| crystal | space group | system | method | result |
|---|---|---|---|---|
| cubic LuN2 | #225 | lattice fixed to that of NpN2 | PBEsol+SOC | density of states N(E) averaged over approximately E_F ± 0.2 eV 1.208 states/eV per atom |
| monoclinic Fe3Ni7 | #12 | ε_biax = +4.5% in the (001) plane, all other strains zero | DFT-r2SCAN | density of states N(E) averaged over approximately E_F ± 0.2 eV 0.585 states/eV per atom; electron spin polarization in an energy window around E_F -52.46 %; max. atomic spin moment m_s 3.293 μB; strain energy per atom 57.99 meV atom⁻¹; average in-plane stress (σ_xx + σ_yy)/2 (tensile > 0) 16.87 GPa |